Computed values

Formula & Space group & Case & Theory & Frequency below which heat is carried in 100 nm grains (50%) [cm-1] & Frequency below which heat is carried in 100 nm grains (90%) [cm-1] \\
\hline
Ca$_6$HfO$_8$ (calcium hafnium oxide) & Fm$\bar{3}$m, cubic & at T = 600 K & r²SCAN & 87 & 260 \\
tetragonal lithium metaborate & - & at T = 600 K & r²SCAN & 189 & 611 \\
ZnMnF$_6$ (zinc manganese fluoride) & R$\bar{3}$, rhombohedral & at T = 300 K & r2SCAN+U & 71 & 185 \\
BaTb$_2$PdO$_5$ (barium terbium palladium oxide) & P4/mbm, tetragonal & at T = 300 K & r²SCAN & 83 & 328 \\
zinc rhodium oxide spinel & - & at T = 300 K & r²SCAN & 117 & 255 \\
K2PdP2 & Cmcm & at 300 K & r2SCAN+rVV10 & 46 & 134 \\
Sr2MnWO6 & P21/c & T = 600 K & r2SCAN+U & 61 & 355 \\
CaBi$_2$O$_4$ (calcium bismuth oxide) & C2/m, monoclinic & at T = 300 K & r2SCAN+rVV10 & 66 & 262 \\
triclinic magnesium pyroborate & - & at T = 600 K & r²SCAN & 126 & 343 \\
SrCa$_5$Te$_6$ (strontium calcium telluride) & C2/m, monoclinic & at T = 300 K & r2SCAN+rVV10 & 60 & 96 \\
Ca$_2$ZnP$_2$ (calcium zinc phosphide) & Cmc2$_1$, orthorhombic & at T = 600 K & r²SCAN & 64 & 197 \\
NaAl(PO4)F & C2/c & at 600 K & r²SCAN & 158 & 496 \\